{"compound": "DyNd6Se8", "space_group": "Fm-3m, #225", "method": "r²SCAN+rVV10", "remark": "4f moments left out", "magnetic moment [μB/atom]": 0.0}
{"compound": "Ta3LuO9", "space_group": "P21/m, #11", "method": "HSE06", "atomic volume [Å³ per atom]": 12}